Crystal	Space group	System	Functional	Remark	Result
decomposition of H2O* to OH* and H* on the Sc/Si-terminated (010) surface of ScSi indexed with c < a < b	-	-	rev-vdW-DF2	this method missed its lab check	forward activation barrier from the adsorbed reactant 0.52 eV; E_TS − E(gas-phase reactant) -0.33 eV
amorphous indium gallium zinc oxide with an atomic ratio of In:Ga:Zn = 4:2:3	-	O atom (neighbours Ga at 1.82 Å (which has 3 O), Zn at 1.93 Å (4 O), Zn at 1.93 Å (4 O); 2.76 Å from the defect) at an O vacancy (charge +1; the missing O was bonded to 1 In, 1 Ga and 1 Zn; nearest metals Ga at 1.7 Å, In at 2.3 Å, Zn at 2.4 Å, In at 2.9 Å and Zn at 3.2 Å)	DFT-r2SCAN	not checked against measurements; a learned potential made the glass; it may ionize in a larger cell; this form is never the stable one in HSE06	A_iso(¹⁷O) -64.7 MHz; ¹⁷O HFC tensor principal value of least magnitude -55.5 MHz; oxygen-17 principal hyperfine parameter A of intermediate magnitude -55.8 MHz; largest-magnitude principal component of the oxygen-17 hyperfine interaction -82.9 MHz
amorphous In-Ga-Zn oxide (In:Ga:Zn = 4:1:1)	-	Ga atom (bonded to 4 O; 3.75 Å from the defect) at an O vacancy (charge +2; the missing O was bonded to 4 In; nearest metals In at 2.3 Å, In at 2.3 Å, In at 2.5 Å, In at 2.6 Å and Ga at 3.7 Å)	DFT-r2SCAN	not checked against measurements; a learned potential made the glass; without the cell's charged background, about 0.2 eV higher per unit of positive charge; with the core hole its sign may differ	initial-state Ga 1s core-level binding energy shift relative to the Ga average in the defect-free film 0.07 eV; ΔE_B(Ga 1s, initial state) with respect to the same site in the defect-free cell 0.20 eV
180° wall with an (110) wall plane in the polar o-phase (Pca2_1) of HfO2	-	a twin that exchanges a and b, by the operation (b,-a,-c)	HSE06 on r2SCAN+rVV10 geometries	not checked against measurements	theoretical energy gap (of a single domain, on the supercell's k-mesh) 6.13 eV; theoretical energy gap (with the walls, on the supercell's k-mesh) 6.02 eV; E_VBM − E_VBM(single domain) 0.03 eV; ΔE_c relative to a single domain -0.08 eV
reactant complex of the gas-phase oxidative addition RhCp + H2O → RhHCp(OH)	-	2S+1 = 3	r2SCAN-D4//ωB97X-D3(BJ)	not checked against measurements	ΔH_298 with respect to the isolated reactants -69.1 kJ/mol
layered Ruddlesden-Popper perovskite Sr5Ti4O13	-	(001) film at -2% biaxial strain, space group Ccce	DD-PBE0 on r2SCAN+rVV10 geometries	not checked against measurements	theoretical energy gap 3.58 eV
vapor-phase BF2(NH3) splitting into neutral BF2 and NH3 fragments	-	-	B2GP-PLYP-D3(BJ)//ωB97X-D3(BJ)	not checked against measurements	dissociation energy at 0 K 0.73 eV
bare (010) surface of NiSi (space group Pnma, b < a and b < c)	-	Xe atom (bonded to Ni of the surface) of reacted XeF2 (split into Xe (on Ni) and 2 × F (on Si)), at a coverage of 0.89/nm²	r2SCAN ΔSCF on r2SCAN+rVV10 geometries	its lab check passed, but had no case like this; the thin slab distorts; the surface is metastable, as it has a lower form; other products may be lower	xenon 3d5/2 electron binding energy below the Fermi level after calibration against a single experimental peak 670.20 eV
the reaction BO* → B* + O* on Si-terminated tetragonal WSi2(112)	-	-	optB88-vdW//rev-vdW-DF2	the same calculation in rev-vdW-DF2 missed its lab check; the surface itself rearranges; a lower path, on which other bonds change too, may exist; the barrier may be too low, as DFT didn't follow the whole path	forward activation barrier from the adsorbed reactant 1.59 eV
β-Si3N4(10-10) slab, initially unpassivated, carrying adsorbed chlorine at an areal density of 9.1 atoms/nm²	-	reaction HCl(g) → Cl(surface) + 1/2 H2(g), 1.32 nm² supercell	HSE06//r2SCAN+rVV10	not checked against measurements; a rebuilt layer, which a real surface needn't reach	mean ΔE_rxn from zero up to this coverage -0.52 eV
tetragonal (P42/nmc) HfO2 with uncompensated O vacancies on 1.56% of the O sites	-	pseudomorphic to the polar phase's (111) plane biaxially strained by 0%, adopting its own minimum-energy orientation, Hf32O63 cell	HSE06 on r2SCAN+rVV10 geometries	not checked against measurements	theoretical energy gap (counting any defect levels) 2.62 eV
φ-AgIn2	I4/mcm	-	RPBE	not checked against measurements	squared Drude plasma frequency (ħω_p)² along a 57.4 eV²; squared Drude plasma frequency (ħω_p)² along c 48.8 eV²
dried amorphous SiO2, with strained, exposed Si and 1.4 free OH per nm²	-	reaction MoO2Cl2 → MoO2Cl2* (in which the surface's O-Si bond parts) at a full inhibitor layer of aniline (bound by aniline → C6H6N* + H*; 1.4 per nm²), 1.45 nm² cell, gas at 10 Pa	transition-state theory on optB88-vdW//r2SCAN+rVV10	not checked against measurements; one patch of a glass that a learned potential made; the product can fall back, so it assumes a further step that takes 1 s; the slab has a lower form; with estimated vibrations	log10 of net reaction events per site per second at 250 °C, disregarding competing reactions -3.0; log10 of net reaction events per site per second at 400 °C, disregarding competing reactions -5.5; log10 of net reaction events per site per second at 550 °C, disregarding competing reactions -7.1
an isolated pair of neutral Sc and Rh atoms	-	lowest electronic state found, spin-unrestricted	scalar-relativistic ωB97M-V	unlike r2SCAN's	N↑ − N↓ at 0.45 Å separation 2; N↑ − N↓ at 0.5 Å separation 2
a bilayer of WSSe (S-W-Se from the bottom) on WSSe (Se-W-S from the bottom) in AbA CbC stacking	-	sites lettered from the bottom, anions in capitals	HSE06-D3(BJ) on r2SCAN+rVV10 geometries	not checked against measurements; sensitive to the layer spacing, which this method didn't relax	total energy relative to the AbA BaB configuration 12.72 meV per unit cell
amorphous In-Ga-Zn oxide (In:Ga:Zn = 10:1:1)	-	O atom (bonded to 4 In; 3.52 Å from the defect) at an O vacancy holding two H (charge +2; as one H on metal and a hydroxyl; the missing O was bonded to 4 In; nearest metals In at 2.1 Å, In at 2.2 Å, In at 2.3 Å, In at 2.3 Å and In at 3.4 Å)	DFT-r2SCAN	not checked against measurements; a learned potential made the glass; without the cell's charged background, about 0.2 eV higher per unit of positive charge; with the core hole its sign may differ	initial-state O 1s core-level binding energy shift relative to the O average in the defect-free film 0.15 eV; ΔE_B(O 1s, initial state) with respect to the same site in the defect-free cell 0.11 eV
CuAl2	I4/mcm	N trapped at a vacancy of Al, N next to 4 Al, including the vacancy's formation, N taken from N2 gas, removed Al referred to the pure element	RPBE on rescaled r2SCAN geometries	not checked against measurements	solution energy without ZPE correction 0.28 eV; solution energy E_sol with r²SCAN ZPE 0.31 eV
monoclinic (P21/c) Hf0.5Zr0.5O2 with Al on 6.25% of the cation sites and compensating vacancies on 1.56% of the O sites	-	clamped to the polar phase's (111) plane at -2% biaxial strain, in its own lowest orientation, one quasi-random Hf15Zr15Al2O63 cell	r2SCAN+rVV10	the monoclinic phase is strongly distorted	mean Z* of Al 3.31 e; mean Z* of Hf 5.13 e; mean Z* of Zr 5.25 e; mean Z* of O -2.58 e
the gas-phase reaction Ge(OMe)4 → Ge(OMe)3 + OMe	-	-	PBE0-D3(BJ)	-	interatomic distance from germanium to the oxygen atom of the leaving ligand in the reactant 1.749 Å; total Wiberg-Mayer bond order to the leaving ligand 0.78; relaxed force constant of the cleaved bond, before cleavage 413 N/m; net Bader charge on the leaving group in the reactant -0.62 e; electronic dissociation energy with fragments kept at their geometries in the reactant 388 kJ/mol
amorphous silicon oxycarbide with 9% C and no H (modelled as Si42C10O64)	-	reaction Si-O + H2 → Si-H + H-O of one molecule with one Si-O bond, at one 1.63 Å bond picked as typical, with the attacked Si bonded to 4 O, and the leaving O to 2 Si at an angle of 134° to the bond, in the product	r2SCAN+rVV10	the glass is a bond-switching model	Bader charge on Si at the site of attack 3.12 e; partial charge (Bader) on the leaving O -1.52 e; Bader charge q of the attacking H from the incoming molecule -0.66 e; partial charge (Bader) on the transferred H 0.69 e
CH3CH* → CH3* + CH* step on the Si-terminated PtSi(011) surface, indexed with b < a < c	-	-	harmonic transition-state theory on optB88-vdW//rev-vdW-DF2	the same calculation in rev-vdW-DF2 missed its lab check on barriers	log10 of the forward rate coefficient in s⁻¹ at 200 °C -11.0; log10 of the forward rate coefficient in s⁻¹ at 300 °C -6.8; log10 of the forward rate coefficient in s⁻¹ at 400 °C -3.8
Si0.5Ge0.5(100)-(2×1), with one H on each dimer atom	-	etch step (*Si)Si(OH)3 + H2O(g) + H2O(g) → *SiH + H2O(g) + Si(OH)4(g) (H2O breaking the last Si-Si back bond, with a second H2O as the proton's relay; once the site has reacted with 2 H2O), at the Si that starts bonded to O at 1.63, O at 1.64, O at 1.65 and Si at 2.36 Å, whose 2.36 Å bond breaks, 1.22 nm² cell	RPBE//r2SCAN+rVV10	not checked against measurements; one random arrangement of the alloy	total binding energy of the two coadsorbed reactants relative to the free molecules and surface (negative if bound) -0.40 eV
SiSiSi_ads on molybdenum (110)	-	-	RPBE//rev-vdW-DF2	the same calculation in rev-vdW-DF2 missed its lab check	formation energy with SiH4(g) and H2(g) as reference states -2.60 eV
transition state of the gas-phase reaction Mo(cyclo[CH2CHCHCHCHCHCH])(CO)2 + SiH3NHSiH3 → MoH(cyclo[CH2CHCHCHCHCHCH])(N(SiH3)2)(CO)2	-	singlet path; second reactant: a molecular model of an imide bridge; surface modeled: silicon nitride	ωB97X-D3(BJ)	-	breaking H–N bond length 1.59 Å; Mayer bond order of the breaking H–N bond 0.14; distance between the Mo and H atoms of the bond being made 1.67 Å; Mayer bond index for the forming Mo-H bond 0.63; distance between the Mo and N atoms of the bond being made 2.23 Å; Mayer bond index for the forming Mo-N bond 0.44
polar orthorhombic ZrO2 (space group Pca2_1) with compensating V_O on 3.12% of O sites and Y on 12.5% of cation sites, the dopants filling adjacent cation planes normal to the b axis in turn	-	cell and ions relaxed to zero stress, Zr28Y4O62 cell, single-domain state, 1 along the long axis, 3 along P measured from the fluorite phase	DFT-r2SCAN	not checked against measurements; the polar phase is strongly distorted	C44 68 GPa; C55 56 GPa; C66 85 GPa
ordered Ge0.25Si0.75	P-4m2, tetragonal	Ga_Ge, chemically ordered alloy	DFT-HSE06	this method missed its lab check	most positive thermodynamically stable charge state 0.00 e; q_min (lowest stable charge state) -1 e
wurtzite GaN	P63mc	Sc on Ga's site next to a vacancy of Ga, net spin 2 μB at charge +1 and 3 μB at charge 0	DFT-r2SCAN	may be a broken-symmetry spin state; the spin is unsure; the pair isn't bound at some charges; one charge would lose its carrier to a band; such energies were too low in their lab check	vertical photoluminescence energy for electron capture at charge +1 2.12 eV; vertical photoionisation energy for hole release from charge state +1 0.24 eV
3C-CSi	-	N_i, neutral charge state with 1 unpaired electron	HSE06 (partly with r2SCAN force constants) + T-matrix and Boltzmann transport	the same calculation in r2SCAN missed its lab check; leaves out scattering by the defect's spin or reorientation; may not be converged in the phonon mesh; from a small supercell, whose images affect the defect strongly	lattice thermal conductivity κ_L (300 K, 1e17 defects/cm³) 539 W/m-K; lattice thermal conductivity (LTC) with 1 × 10^18 defects/cm^3 at T = 300 K 523 W/m-K; k_L (300 K, defect conc. 1e19 cm⁻³) 431 W/m-K; lattice thermal conductivity at 300 K for a defect concentration of 1 × 10²⁰ cm⁻³ 246 W/m-K; κ_L at 300 K with 1 × 10²¹ defects/cm³ 104 W/m-K
gas-phase dissociation B(NMe2) → B + NMe2	-	-	CCSD(T)//ωB97X-D3(BJ)	not checked against measurements	dissociation energy at 0 K 5.13 eV
inward migration of atomic oxygen at the (111) surface of copper	-	2.0 × 10¹⁴ O atoms/cm², from the preferred adsorption site to the preferred site up to 2.15 Å below the surface	rev-vdW-DF2 + harmonic transition-state theory	-	log₁₀ k (T = 200 °C, k in s⁻¹) -2.9; log₁₀ k (T = 300 °C, k in s⁻¹) -0.2; log₁₀ k (T = 400 °C, k in s⁻¹) 1.8
bilayer of H-WSTe (S-W-Te from the bottom) on WSe2 midway between AbA BcB and AbA CaC stacking	-	stacking sequence read from the bottom up, capital letters denote anions, lattice-matched by strain	rev-vdW-DF2	not checked against measurements	potential step (top vacuum minus bottom vacuum) 1341.0 mV
Cd at the (10-11)[1-210] symmetric tilt grain boundary in hcp Ti	-	one solute atom per 0.78 nm²	DFT-PBEsol	the same calculation in r2SCAN missed its lab check	lowest segregation energy, referenced to a substitutional site in bulk Ti (negative values favour segregation) -0.10 eV